DFT results

| Compound | Symmetry | System | Functional | Result |
|---|---|---|---|---|
| Ag4Co | I4/m | - | AM05 | DOS within ~0.2 eV of EF 0.910 states/eV per atom; spin polarization ratio near the Fermi energy -69.42 %; highest spin moment of any atom 1.731 μB |
| Co3PtSc2 | R-3m | - | PBEsol+SOC | DOS within ~0.2 eV of EF 0.847 states/eV per atom; highest spin moment of any atom 1.185 μB; maximum on-site orbital magnetic moment (absolute value) 0.048 μB |
| B2CLuNi2 | I4/mmm | +1.5% [001] uniaxial strain, lateral dimensions fixed | hybrid DFT (HSE06) | DOS within ~0.2 eV of EF 0.417 states/eV per atom; strain-induced change in total energy 1.915 meV atom⁻¹; uniaxial stress (tension positive) 4.364 GPa |
| Mg3ZrCu4 | Im-3m | - | DFT-PBEsol | DOS within ~0.2 eV of EF 0.828 states/eV per atom; G_Hill 33.20 GPa; modulus of elasticity (Hill average) 88.57 GPa; elastic constant C11 116.5 GPa; elastic constant C12 75.15 GPa; elastic constant C44 45.59 GPa |
| MoSi2-type AlAu2 | - | -0.5% (001) biaxial strain | hybrid DFT (HSE06) | DOS within ~0.2 eV of EF 0.206 states/eV per atom; Fermi-surface average of vF 13.11 10⁵ m/s; strain-induced change in total energy 0.455 meV atom⁻¹; half-trace of the in-plane stress tensor (compression negative) -0.887 GPa |
| InSc2Te2Y | P4mm | +0.8% (001) biaxial strain | DFT (r2SCAN) | DOS within ~0.2 eV of EF 0.902 states/eV per atom; strain-induced change in total energy 0.641 meV atom⁻¹; half-trace of the in-plane stress tensor (compression negative) 0.658 GPa |
| Co3V2 | I4/mmm | - | DFT (r2SCAN) | DOS within ~0.2 eV of EF 0.820 states/eV per atom; spin polarization ratio near the Fermi energy -9.38 %; highest spin moment of any atom 1.653 μB |
| InNaSi | P4/nmm | - | DFT (LDA) | DOS within ~0.2 eV of EF 0.158 states/eV per atom |
| SiTa5 | R-3m | - | OFR2 | DOS within ~0.2 eV of EF 0.787 states/eV per atom |
| Al3Ta2 | C2/m | constrained to the V2Al3 lattice | HISS | DOS within ~0.2 eV of EF 0.255 states/eV per atom |
| AlMg | Pm-3m | - | AM05 | DOS within ~0.2 eV of EF 0.363 states/eV per atom; Fermi-surface average of vF 13.14 10⁵ m/s |
| Si2Ti2V | P4/mbm | - | WC | DOS within ~0.2 eV of EF 0.554 states/eV per atom |